DFT results

Ti$_{2}$MoC$_{2}$ (#187)
functional: DFT-r2SCAN
lattice parameter a: 3.080 Å
c: 14.82 Å
crystallographic density D$_{x}$: 5.886 g/cm³
mean NN distance: 2.099 Å

CaTaNbRu$_{3}$ (#139)
functional: DFT-PBEsol
lattice parameter a: 4.463 Å
c: 20.24 Å
crystallographic density D$_{x}$: 10.17 g/cm³
mean NN distance: 2.707 Å

Cr4Al11 (P-1)
functional: DFT-r2SCAN
lattice parameter a: 5.060 Å
lattice parameter b: 5.107 Å
c: 8.922 Å
crystallographic density D$_{x}$: 3.842 g/cm³
mean NN distance: 2.504 Å
distance from chromium to the closest atom in its first coordination shell: 2.450 Å

Ni$_{5}$In$_{2}$Sn (#139)
functional: DFT-r2SCAN
lattice parameter a: 6.196 Å
c: 5.823 Å
crystallographic density D$_{x}$: 9.536 g/cm³
mean NN distance: 2.630 Å

CoInSn (P4mm), at 4 GPa
functional: DFT-r2SCAN
lattice parameter a: 3.070 Å
c: 11.59 Å
crystallographic density D$_{x}$: 8.889 g/cm³
mean NN distance: 2.739 Å
⟨d⟩ from the Co site to its 12 NNs: 2.808 Å

Fe$_{2}$Ru$_{9}$Cu (#123), -0.75% isotropic strain within the (001) plane
functional: DFT-PBEsol
lattice parameter a: 3.677 Å
c: 11.23 Å
crystallographic density D$_{x}$: 11.87 g/cm³
mean NN distance: 2.579 Å
distance from ruthenium to the closest atom in its first coordination shell: 2.559 Å
longest Ru–X distance (X = first-shell neighbor): 2.667 Å

Sn$_{3}$Mg$_{2}$Se$_{2}$Te$_{3}$ (#71), -0.75% isotropic strain within the (001) plane
functional: DFT-HSE06
lattice parameter a: 4.179 Å
lattice parameter b: 6.148 Å
c: 21.48 Å
crystallographic density D$_{x}$: 5.690 g/cm³
mean NN distance: 2.894 Å
distance from tellurium to the closest atom in its first coordination shell: 2.988 Å

TaNb$_{2}$MoS$_{8}$ (#187), [1-100] axis strained uniaxially by +1.5%
functional: r2SCAN+D3(BJ)
lattice parameter a: 3.321 Å
c: 24.41 Å
crystallographic density D$_{x}$: 5.175 g/cm³
mean NN distance: 2.452 Å
distance from molybdenum to the closest atom in its first coordination shell: 2.428 Å
longest Mo–X distance (X = first-shell neighbor): 2.444 Å

HgTe (P63/mmc), at 2 GPa
functional: DFT-PBEsol
remark: doubtful: the k-mesh, or the interpolation on it, may be too coarse
lattice parameter a: 4.824 Å
c: 6.346 Å
mean NN distance: 2.785 Å
distance from tellurium to the closest atom in its first coordination shell: 2.785 Å
longest Te–X distance (X = first-shell neighbor): 2.785 Å

Ta$_{3}$ZnN (#63), pressure: 6 GPa
functional: DFT-r2SCAN
lattice parameter a: 3.147 Å
lattice parameter b: 10.65 Å
c: 8.245 Å
crystallographic density D$_{x}$: 14.95 g/cm³
mean NN distance: 2.243 Å
distance from zinc to the closest atom in its first coordination shell: 2.601 Å

CsRbNaYCl6 (F-43m)
functional: DFT-r2SCAN
lattice parameter a: 10.67 Å
crystallographic density D$_{x}$: 2.969 g/cm³
mean NN distance: 2.861 Å

zinc sulphide (#156)
functional: DFT-HSE06
lattice parameter a: 3.836 Å
c: 68.92 Å
crystallographic density D$_{x}$: 4.053 g/cm³
mean NN distance: 2.349 Å
distance from sulfur to the closest atom in its first coordination shell: 2.349 Å
longest S–X distance (X = first-shell neighbor): 2.352 Å
experiment: ZnS (β, hexagonal 6mm, P63mc): density 4.1 g/cm³ (single crystal)